{"compound": "the reaction MoO2Cl* → MoOCl* + O* on Mo(110) precovered with 8.0 O per nm²", "system": "1.12 nm² cell", "method": "rev-vdW-DF2", "remark": "the barrier may be too high, as the path starts above the reactants' lowest state; the saddle has no imaginary mode on a rigid slab; the layer rearranges into a higher form than its reference, and a lower one may exist", "Mo-O bond length in the transition state (breaking bond) [Å]": 3.02, "net adsorbate charge at the transition state from Bader analysis [e]": -1.81, "ZPE correction to the forward barrier [eV]": -0.02}